Computed values

Formula & Symmetry & Case & Theory & Calculated Eg^dir [eV] \\
\hline
Ga4AlN2As3 & R3m & (11-20) surface, 3.7 Å film & HISS & 3.050 \\